DFT results

Task: estimate the PBE result for cubic LiCa2Mg (Fm-3m, no. 225).
Answer: formation energy 0.0 eV per atom